DFT results

* As1 C2 Se1 Ti4 (#187): r2SCAN meta-GGA shear modulus G 121 GPa, modulus of elasticity 296 GPa, Poisson ratio 0.22, calculated density 5.75 g cm⁻³, bulk modulus −V(∂P/∂V) 177 GPa, A^U 0.19